Calculated properties

r²SCAN on HSE06 geometries gives a defect pair of a Cl dopant on an O site and an Al vacancy defect in corundum (Al2O3) (charge +1, spin 1/2, about C1 symmetry, nucleus: Al with 6 O at 1.80 to 1.98 Å, 1.92 Å from the atom with the most spin) (remark: the ground state is unsure; the isotropic part lacks core polarization) an isotropic component of the aluminum-27 hyperfine interaction of -12.1 MHz and a ²⁷Al dipolar hyperfine coupling b (A_∥ = a_iso + 2b) of 0.62 MHz.
DD-PBE0 on HSE06 geometries predicts that an Al vacancy defect in 2H-AlN (charge -2, spin 1/2, about Cs symmetry, nucleus: Al with 4 N at 1.88 to 1.90 Å, 4.62 Å from the atom with the most spin, mean of 2 alike) (remark: the isotropic part lacks core polarization) has an isotropic component of the aluminum-27 hyperfine interaction of 1.12 MHz and a ²⁷Al dipolar hyperfine coupling b (A_∥ = a_iso + 2b) of 1.09 MHz.
DD-PBE0 on HSE06 geometries predicts that a defect pair of an Al dopant on a Si site and a C dopant on a N site in beta-Si3N4 (space group P63/m, No. 176) (charge +1, spin 1/2, on the N site with 3 Si at a mean 1.73 Å, about C1 symmetry, nucleus: Al with 3 N at 1.78 to 1.79 Å and 1 C at 2.26 Å, part of the defect, 2.26 Å from the atom with the most spin) (remark: the isotropic part lacks core polarization) has an isotropic component of the aluminum-27 hyperfine interaction of 9.07 MHz and a ²⁷Al dipolar hyperfine coupling b (A_∥ = a_iso + 2b) of 10.0 MHz.
r²SCAN on HSE06 geometries predicts that a defect pair of an Al dopant on a Si site and a H interstitial in Si2N2O (space group Cmc21, No. 36) (charge +1, spin 1/2, about C1 symmetry, nucleus: Al with 1 O at 1.68 Å and 3 N at 1.78 to 1.93 Å, part of the defect, 1.88 Å from the atom with the most spin) (remark: the isotropic part lacks core polarization) has an isotropic component of the aluminum-27 hyperfine interaction of -21.0 MHz and a ²⁷Al dipolar hyperfine coupling b (A_∥ = a_iso + 2b) of 0.37 MHz.
HSE06 hybrid DFT gives an Al interstitial in diamond cubic Si (space group Fd-3m, No. 227) (charge +2, spin 1/2, about Td symmetry, nucleus: Al with 10 Si at 2.48 to 2.77 Å, part of the defect and with the most spin) (remark: the isotropic part lacks core polarization) an isotropic component of the aluminum-27 hyperfine interaction of 1392 MHz and a ²⁷Al dipolar hyperfine coupling b (A_∥ = a_iso + 2b) of 0.00 MHz.
r²SCAN on HSE06 geometries gives an Al dopant on a Ge site in argutite (GeO2) (charge 0, spin 1/2, about Cs symmetry, nucleus: Al with 6 O at 1.83 to 1.97 Å, part of the defect, 1.97 Å from the atom with the most spin) (remark: the isotropic part lacks core polarization) an isotropic component of the aluminum-27 hyperfine interaction of -12.0 MHz and a ²⁷Al dipolar hyperfine coupling b (A_∥ = a_iso + 2b) of 0.41 MHz.
HSE06 hybrid DFT gives a defect pair of an Al dopant on a Si site and a Cu interstitial in alpha-quartz SiO2 (space group P3221, No. 154) (charge +1, spin 1/2, about C1 symmetry, nucleus: Al with 4 O at 1.67 to 1.81 Å, part of the defect, 2.73 Å from the atom with the most spin) (remark: the isotropic part lacks core polarization) an isotropic component of the aluminum-27 hyperfine interaction of -4.50 MHz and a ²⁷Al dipolar hyperfine coupling b (A_∥ = a_iso + 2b) of 0.79 MHz.